Simulation summary

1. ordered K0.5Li0.5NpCl4 (P-1): r²SCAN+rVV10 effective hole mass along a direction tilted 4° from the c axis 3.0 m_0, hole eff. mass (22° from [110]) 23 m_0
2. C2H2ClN3 (Pca21): r²SCAN+rVV10 Cl 3p electron count per atom (filled states) 5.0, occupied Cl 3p band centre relative to the VBM -2.70 eV
3. MgPuBr6 (P-31m): r²SCAN+rVV10 mean Mg Bader volume 5.9 Å3, mean Pu Bader volume 19.3 Å3, mean Br Bader volume 38.9 Å3
4. Zr6CuIn2 (P-62m): r2SCAN mean Zr Bader volume 19.5 Å3, mean Cu Bader volume 22.2 Å3, mean In Bader volume 28.8 Å3
5. In2GaBi (P4/mmm): r²SCAN+rVV10 DOS(EF) (with SOC) 0.52 per eV per atom
6. Na3GdI3Br3 (R3): r²SCAN+rVV10 mean Na Bader volume 9.9 Å3, mean Gd Bader volume 17.8 Å3, mean I Bader volume 52.2 Å3, mean Br Bader volume 43.7 Å3
7. Nb4CuSi (P4/mcc): r2SCAN plasma frequency 3.10 eV, Fermi velocity vF (rms) 2.64 ×10⁵ m/s, electrical resistivity times electron MFP 14.7 ×10⁻¹⁶ Ω m², minimum plasma energy ħω_p 2.55 eV, maximum plasma energy ħω_p 3.98 eV, resistivity scaling figure of merit ρλ for the best axis 9.24 ×10⁻¹⁶ Ω m²
8. Pr3Os2O10 (C2/m): r2SCAN magnitude of the Os spin magnetic moment with spin-orbit coupling, excluding 4f moments 0.51 μB
9. Ba3Cd2As4 (C2/m): r²SCAN+rVV10 calculated Eg 0.00 eV
10. SnSbF5 (Cc): r2SCAN first-order pressure coefficient of the electronic gap 165 meV/GPa, calculated ∂Eg/∂(ln V) -1.98 eV, hydrostatic bulk modulus 12.0 GPa
11. CuMg30VO32 (P4/mmm): r²SCAN+U net magnetic moment μ 0.03 Bohr magnetons per atom
12. KFeS2 (C2/c): r2SCAN mean K Bader volume 22.1 Å3, mean Fe Bader volume 11.6 Å3, mean S Bader volume 33.2 Å3